First-principles data

* adsorbate-free β-Si3N4(0001), surface Si atom (bonded to 3 N, and to F of the adsorbate; 0.2 Å below the adsorbate-free surface's top heavy atom; one of 3 alike) beside reacted ClF3 (split into Cl (on N) and 3 × F (on Si)), coverage 0.67 per nm²: r²SCAN ΔSCF on r²SCAN+rVV10 geometries (remark: its lab check passed, but had no case like this; the surface is metastable, as it has a lower form; other products may be lower) core-level Si 2p3/2 binding energy (from the vacuum level of the adsorbate-free surface, calibrated to one measured line) 107.01 eV, core-level Si 2p3/2 binding-energy shift (relative to the substrate's own line) 0.20 eV, initial-state part of the Si 2p3/2 shift (relative to the substrate's own line) 0.45 eV, final-state (screening) part of the Si 2p3/2 shift (relative to the substrate's own line) -0.25 eV
* Si0.5Ge0.5(100)-(2×1):H with one H per dimer atom, surface Si atom (bonded to Si and 2 Ge, and to Si of the adsorbate; level with the adsorbate-free surface's top heavy atom) beside the adsorbed product of the step Si-H* + SiH(NMe2)3 → Si-SiH(NMe2)2* + HNMe2, coverage 0.82 per nm²: r²SCAN ΔSCF on r²SCAN+rVV10 geometries (remark: its lab check passed, but had no case like this; one random arrangement of the alloy; the product may have lower forms) core-level Si 2p3/2 binding energy (from the vacuum level of the adsorbate-free surface, calibrated to one measured line) 103.85 eV, core-level Si 2p3/2 binding-energy shift (relative to the substrate's own line) -0.11 eV, initial-state part of the Si 2p3/2 shift (relative to the substrate's own line) -0.20 eV, final-state (screening) part of the Si 2p3/2 shift (relative to the substrate's own line) 0.09 eV
* Si(111), with one CH3 on each top Si atom, surface Si atom (bonded to 3 Si, and to F of the adsorbate; 2.0 Å below the adsorbate-free surface's top heavy atom) beside reacted ClF3 (split into ClF (with no bond to the surface), CH3F (with CH3 from the slab, with no bond to the surface) and F (on Si)), coverage 0.87 per nm²: PBEsol ΔSCF on r²SCAN+rVV10 geometries (remark: other products may be lower) core-level Si 2p3/2 binding energy (from the vacuum level of the adsorbate-free surface, calibrated to one measured line) 104.27 eV, core-level Si 2p3/2 binding-energy shift (relative to the substrate's own line) 1.07 eV
* amorphous SiO2 with 4.1 F per nm², surface Si atom (bonded to 3 O, and to N of the adsorbate; 1.4 Å below the adsorbate-free surface's top heavy atom) beside reacted Mo(NMe2)4 (inserted into a surface Si-O bond), coverage 0.69 per nm²: r²SCAN ΔSCF on r²SCAN+rVV10 geometries (remark: its lab check passed, but had no case like this; one small patch, and a learned potential made the glass; the surface is metastable, as it has a lower form; other products may be lower) core-level Si 2p3/2 binding energy (from the vacuum level of the adsorbate-free surface, calibrated to one measured line) 109.02 eV, core-level Si 2p3/2 binding-energy shift (relative to the substrate's own line) -0.49 eV, initial-state part of the Si 2p3/2 shift (relative to the substrate's own line) -0.07 eV, final-state (screening) part of the Si 2p3/2 shift (relative to the substrate's own line) -0.42 eV
* bare AlN(10-10), Si atom (in H4Si2; bonded to 2 H and Si, and to N of the surface; one of 2 alike) of reacted Si2H6 (split into H4Si2 (on N) and 2 × H (on Al)), coverage 1.08 per nm²: HSE06 ΔSCF on r²SCAN+rVV10 geometries (remark: its lab check passed, but had no case like this; other products may be lower) core-level Si 2p3/2 binding energy (from the vacuum level of the adsorbate-free surface, calibrated to one measured line) 106.24 eV